Task: estimate the HISS result for a (100)-oriented surface of vanadium oxide VO in P4/nmm (12.6 Å slab) (remark: doubtful: it includes the strain energy of another functional's geometry).
Answer: surface energy -0.25 J/m²